Computed values

rhombohedral C2HfMo3N2 [R-3m] was studied in r2SCAN, where its lowest zone-center optical phonon frequency (negative if imaginary) equals -61.16 cm⁻¹.

triclinic C36H30N4 [P-1] (pressure: 2 GPa) was studied in PET-MAD-S 1.6+D3(BJ) (machine-learned potential), where its lowest zone-center optical phonon frequency (negative if imaginary) equals 51.03 cm⁻¹.

monoclinic AgCuIn2S3Te [Cm] was studied in MACE-MPA-0+D3(BJ) (machine-learned potential), where its lowest zone-center optical phonon frequency (negative if imaginary) equals 39.32 cm⁻¹.

cubic CoMnSnTi [F-43m] was studied in HSE06, where its lowest zone-center optical phonon frequency (negative if imaginary) equals 235.2 cm⁻¹.

Within SevenNet-0 (machine-learned potential), orthorhombic CsNaO6Ta2 [Amm2] is found to have a lowest zone-center optical phonon frequency (negative if imaginary) of 58.66 cm⁻¹.

tetragonal CdRb2SiTe4 [I-42m] was studied in PBEsol, where its lowest zone-center optical phonon frequency (negative if imaginary) equals 37.02 cm⁻¹.

Within SevenNet-0 (machine-learned potential), SrNb2O6 [P-31m] is found to have a lowest zone-center optical phonon frequency (negative if imaginary) of -71.81 cm⁻¹.

rhombohedral MoNi4Ti3 [R-3m] was studied in MACE-MPA-0 (machine-learned potential), where its lowest zone-center optical phonon frequency (negative if imaginary) equals 83.49 cm⁻¹.

Within r2SCAN, orthorhombic ordered Ti2Zn0.5Cd0.5 [Pmmn] is found to have a lowest zone-center optical phonon frequency (negative if imaginary) of 75.65 cm⁻¹.

monoclinic C6H3Cl2NO2 [P2_1/m] (pressure: 6 GPa) was studied in PET-OMat-S+D3(BJ) (machine-learned potential), where its lowest zone-center optical phonon frequency (negative if imaginary) equals 47.59 cm⁻¹.

MnNi5Ga4 [P4/mmm] was studied in MACE-MPA-0 (machine-learned potential), where its lowest zone-center optical phonon frequency (negative if imaginary) equals 67.96 cm⁻¹.

tetragonal As2In3NaSe2 [P-4m2] was studied in PET-MAD-S 1.6 (machine-learned potential), where its lowest zone-center optical phonon frequency (negative if imaginary) equals 35.79 cm⁻¹.

Pt3AgCu2Al2 [Pmmm] was studied in MACE-MPA-0 (machine-learned potential), where its lowest zone-center optical phonon frequency (negative if imaginary) equals 61.86 cm⁻¹.

tetragonal AuCu2InSe4Ti [P-42m] was studied in PET-OMat-S (machine-learned potential), where its lowest zone-center optical phonon frequency (negative if imaginary) equals 29.14 cm⁻¹.

Within LDA, rhombohedral HS2Sb [R3m] is found to have a lowest zone-center optical phonon frequency (negative if imaginary) of -65.35 cm⁻¹.

Within PET-OMat-S (machine-learned potential), tetragonal CuNbRu2 [P4/mmm] is found to have a lowest zone-center optical phonon frequency (negative if imaginary) of 131.7 cm⁻¹.

Within GFN1-xTB (tight binding), cubic Cu7In [Fm-3m] is found to have a lowest zone-center optical phonon frequency (negative if imaginary) of 37.04 cm⁻¹.

Within GFN1-xTB (tight binding), rhombohedral AlAs2B4P3 [R3m] is found to have a lowest zone-center optical phonon frequency (negative if imaginary) of 50.79 cm⁻¹.

tetragonal Ba4ISbTe2 [I4/mmm] was studied in PET-MAD-S 1.6+D3(BJ) (machine-learned potential), where its lowest zone-center optical phonon frequency (negative if imaginary) equals 38.04 cm⁻¹.

Within PET-OMat-S (machine-learned potential), Sn6CSe2 [C2/m] is found to have a lowest zone-center optical phonon frequency (negative if imaginary) of 27.40 cm⁻¹.

cubic FeInIr2 [Fm-3m] was studied in PBEsol, where its lowest zone-center optical phonon frequency (negative if imaginary) equals 124.8 cm⁻¹.

Within PET-OMat-S (machine-learned potential), Bi2SbS4 [Imma] is found to have a lowest zone-center optical phonon frequency (negative if imaginary) of -157.3 cm⁻¹.

Within PET-OMat-S (machine-learned potential), FeZnZr2O6 [R3] is found to have a lowest zone-center optical phonon frequency (negative if imaginary) of 115.7 cm⁻¹.

SrGa2 [P6/mmm] (+4.5% uniaxial strain along [1-100]) was studied in PBEsol+D3(BJ), where its lowest zone-center optical phonon frequency (negative if imaginary) equals 71.78 cm⁻¹.